| Crystal | Symmetry | System | Method | γ_surf [J/m2] |
|---|---|---|---|---|
| Nb3Zn | Pm-3n | (100) surface | r2SCAN | 2.22 |